DFT results

r2SCAN+rVV10 run on TlNpS2F (P21/m) finished: field gradient Vzz (Tl) = -2.64 ×10²¹ V/m², field gradient's asymmetry (Tl) = 0.73, field gradient Vzz (F) = 2.94 ×10²¹ V/m², field gradient's asymmetry (F) = 0.47
r2SCAN+U run on Na5V7O14 (P1) finished: electrons per atom (filled shells, V 3d) = 3.1, band centre from the valence band top (filled shells, V 3d) = -3.11 eV, electrons per atom (filled shells, O 2p) = 5.0, band centre from the valence band top (filled shells, O 2p) = -4.48 eV